| compound | symmetry | case | theory | remark | result |
|---|---|---|---|---|---|
| Fe3Pt2Ni3 | P4mm | Cu substituting for Fe (next to 6 Fe, 2 Ni and 4 Pt), 1 in 12 | DFT-PBEsol | - | average DOS within approximately ±0.4 eV of the Fermi level 1.018 states/eV per atom; spin polarization ratio near the Fermi energy -37.88 %; M_tot per cell 41.14 μ_B; maximum spin magnetic moment on a single atom 2.893 μ_B |
| hafnium chromium nitride (HfCrN) | P4/nmm, No. 129 | iron-on-chromium substitution, 1-in-8 replacement | DFT-PBEsol | - | average DOS within approximately ±0.4 eV of the Fermi level 0.513 states/eV per atom; spin polarization ratio near the Fermi energy 4.18 %; M_tot per cell 1.326 μ_B; maximum spin magnetic moment on a single atom 0.509 μ_B |
| intermetallic Hf4InGa | P4/mcc, No. 124 | neutral interstitial indium, 24 atoms per supercell | DFT-HSE06 | - | average DOS within approximately ±0.4 eV of the Fermi level 0.550 states/eV per atom |
| titanium gold hydride (Ti3AuH3) | Pm-3n, No. 223 | neutral gold vacancy, 28 atoms per supercell | r²SCAN+SOC | - | average DOS within approximately ±0.4 eV of the Fermi level 0.648 states/eV per atom |
| Zn2Se3O | Pn-3m, No. 224 | - | DFT-r2SCAN | - | average DOS within approximately ±0.4 eV of the Fermi level 0.650 states/eV per atom |
| tantalum titanium vanadium carbide (Ta3TiVC5) | R3m, No. 160 | zirconium-on-tantalum substitution (site 3 of 3), 1-in-12 replacement | DFT-PBEsol | doubtful: the cells may differ in a second way, such as a distortion that only some of them made, so their differences needn't come from the stated change | average DOS within approximately ±0.4 eV of the Fermi level 0.327 states/eV per atom |
| potassium molybdenum sulfide (KMo6S8) | R-3, No. 148 | - | MS0 | - | average DOS within approximately ±0.4 eV of the Fermi level 0.566 states/eV per atom |
| intermetallic V6PtNi | Pm-3, No. 200 | cobalt-on-nickel substitution, 1-in-4 replacement | DFT (LDA) | - | average DOS within approximately ±0.4 eV of the Fermi level 1.290 states/eV per atom |
| iron silicide (Fe3Si) | Fm-3m, No. 225 | tantalum-on-iron substitution (next to 4 Fe and 4 Si), 1-in-24 replacement | DFT-PBEsol | - | average DOS within approximately ±0.4 eV of the Fermi level 0.806 states/eV per atom; spin polarization ratio near the Fermi energy 11.67 %; M_tot per cell 36.29 μ_B; maximum spin magnetic moment on a single atom 2.513 μ_B |
| L10 CoPt | P4/mmm | As substituting for Pt, 1 in 16 | SOGGA11 | - | average DOS within approximately ±0.4 eV of the Fermi level 1.301 states/eV per atom; spin polarization ratio near the Fermi energy -61.18 %; M_tot per cell 34.58 μ_B; maximum spin magnetic moment on a single atom 1.892 μ_B |
| intermetallic Ba4Rh2Ag | I-42d, No. 122 | - | DFT-r2SCAN | - | average DOS within approximately ±0.4 eV of the Fermi level 0.485 states/eV per atom |
| intermetallic ScPdAuCu | I-4m2, No. 119 | silver-on-palladium substitution, 1-in-8 replacement | DFT-HSE06 | - | average DOS within approximately ±0.4 eV of the Fermi level 0.313 states/eV per atom |